1. methylated a-SiO2 (SiOCH model) with 2.8 Si-CH3 and 1.4 OH per nm², full inhibitor layer of ethanol (bound by EtOH → C2H5O* + H*, opening a bond of the surface), A = 1.45 nm², θ = 3.4 molecules nm⁻²: r2SCAN+rVV10 (remark: one patch of a glass that a learned potential made; sensitive to the site; the slab may have a lower form; this layer may not form) energy of the highest occupied electronic state of the slab with respect to the vacuum level -6.73 eV, slab CBM vs. vacuum -1.01 eV
2. Si(111), with one H on each top Si atom, etch step (*Si)Si(OH)3 + HCl(g) → *SiH + SiCl(OH)3(g) (HCl breaking the last Si-Si back bond), 1.15 nm² cell: r2SCAN+rVV10 (remark: its k-points omit Γ, so the gap may be too wide) position of the slab's highest filled level prior to reaction, with the vacuum level set to zero -5.01 eV, vacuum-aligned LUMO level of the starting slab -3.58 eV, vacuum-aligned highest occupied level of the product slab, free of gaseous products -5.05 eV